Calculated properties

the Si impurity in a Σ13 [-111](431) symmetric tilt boundary of BCC W (0.98 solute atoms per nm²) was studied in DFT-PBEsol (remark: the same calculation in r2SCAN missed its lab check), where its segregation energy at the most favorable segregation site, referenced to the lowest-energy bulk W site (negative means segregation is favorable) equals -1.08 eV.